r2SCAN gives CoMnRuSb (space group F-43m, #216) a ρ<sub>calc</sub> of 9.79 g/cc, an energy of cohesion of 4.38 eV/atom and an electronic DOS g(E<sub>F</sub>) of 0.32 per eV per atom. When F4OW (monoclinic, C2/m) is measured, the density is 5.07 g/cm³. r2SCAN+U+rVV10 gives F<sub>4</sub>OW (space group P4/n, #85) (spin-restricted) a ρ<sub>calc</sub> of 5.77 g/cc. r2SCAN gives Mn<sub>3</sub>Ru (space group I4/mmm, #139) a ρ<sub>calc</sub> of 7.94 g/cc, an energy of cohesion of 4.13 eV/atom and an electronic DOS g(E<sub>F</sub>) of 0.494 per eV per atom. r2SCAN gives half-Heusler TiPtSn (space group F-43m) (no spin) a ρ<sub>calc</sub> of 10.14 g/cc and an energy of cohesion of 5.48 eV/atom. PBE predicts that Cl<sub>4</sub>SrZn (space group I4<sub>1</sub>/a, #88) has a ρ<sub>calc</sub> of 3.11 g/cc, a decomposition energy (negative if stable) of 14 meV atom⁻¹ and an energy of cohesion of 3.26 eV/atom. PBE predicts that I<sub>8</sub>N<sub>3</sub>Na<sub>9</sub> (space group Immm, #71) has a ρ<sub>calc</sub> of 3.35 g/cc, a decomposition energy (negative if stable) of 20 meV atom⁻¹ and an energy of cohesion of 2.82 eV/atom. r2SCAN+D4 predicts that I<sub>2</sub>Si (space group P-1, #2) has a ρ<sub>calc</sub> of 3.87 g/cc and a decomposition energy (negative if stable) of 61 meV atom⁻¹. PBE predicts that GdO<sub>4</sub>Sc<sub>2</sub> (space group Cmcm, #63) has a ρ<sub>calc</sub> of 6.01 g/cc, a decomposition energy (negative if stable) of 26 meV atom⁻¹, an energy of cohesion of 6.82 eV/atom and an electronic DOS g(E<sub>F</sub>) of 0.41 per eV per atom. r2SCAN predicts that Li4Fe4N5 (space group I-4m2) has a ρ<sub>calc</sub> of 4.25 g/cc, a decomposition energy (negative if stable) of 103 meV atom⁻¹, an energy of cohesion of 4.06 eV/atom and an electronic DOS g(E<sub>F</sub>) of 0.26 per eV per atom. As measured, O3PbTi (P4mm) has a density of 7.9 g/cm³ (single crystal). r2SCAN+rVV10 gives pyrochlore O<sub>3</sub>PbTi a ρ<sub>calc</sub> of 7.55 g/cc, a decomposition energy (negative if stable) of 213 meV atom⁻¹, an energy of cohesion of 5.70 eV/atom and an electronic DOS g(E<sub>F</sub>) of 0.41 per eV per atom. PBE gives Ba<sub>2</sub>N<sub>4</sub>Os (space group C2/m, #12) a ρ<sub>calc</sub> of 6.54 g/cc, a decomposition energy (negative if stable) of -55 meV atom⁻¹ and an energy of cohesion of 5.27 eV/atom. r2SCAN predicts that Li2ZrAu (space group F-43m) has a ρ<sub>calc</sub> of 7.38 g/cc, a decomposition energy (negative if stable) of 139 meV atom⁻¹, an energy of cohesion of 3.31 eV/atom and an electronic DOS g(E<sub>F</sub>) of 0.84 per eV per atom. Experimentally, CuGe2P3 (phase not stated) has a density of 4.318 g/cm³. r2SCAN predicts that CuGe<sub>2</sub>P<sub>3</sub> (space group Cc, #9) has a ρ<sub>calc</sub> of 4.37 g/cc, a decomposition energy (negative if stable) of -37 meV atom⁻¹ and an energy of cohesion of 3.78 eV/atom. r2SCAN predicts that Cu<sub>2</sub>GdI<sub>5</sub> (space group C2/c, #15) has a ρ<sub>calc</sub> of 5.44 g/cc, a decomposition energy (negative if stable) of 21 meV atom⁻¹ and an energy of cohesion of 3.15 eV/atom. r2SCAN predicts that AgCl<sub>5</sub>Li<sub>4</sub> (space group I-4, #82) has a ρ<sub>calc</sub> of 2.42 g/cc, a decomposition energy (negative if stable) of 13 meV atom⁻¹ and an energy of cohesion of 3.34 eV/atom. r2SCAN predicts that CN<sub>6</sub>O<sub>20</sub>Pr<sub>10</sub>Si<sub>6</sub> (space group P-1, #2) has a ρ<sub>calc</sub> of 5.60 g/cc and a decomposition energy (negative if stable) of 32 meV atom⁻¹.